Calculated properties

At the r²SCAN level, amorphous In2O3 (in cells of 150 atoms) (remark: a learned potential made the glass) shows a mean indium–oxygen bond length of 2.190 Å, a mean coordination number (CN) of In of 5.65 and a mean coordination number (CN) of O of 3.77.

According to rev-vdW-DF2, solid In2(C10H22N2O2)(iPr)4 (C10H22N2O2 has SMILES CC(C)(C)N([O-])CCN([O-])C(C)(C)C) (molecular crystal, space group P21/c, 4 formula units per primitive cell, hypothetical packing copied from the Ga analogue) (remark: the real compound may be bridged, and far less volatile) has a mean distance between bonded indium and oxygen atoms of 2.170 Å, a mean distance between bonded indium and carbon atoms of 2.215 Å, a mean distance between bonded indium and nitrogen atoms of 2.327 Å, a closest intermolecular C···C contact of 3.33 Å, a closest intermolecular H···H contact of 2.22 Å and a shortest intermolecular carbon–hydrogen contact distance of 2.80 Å.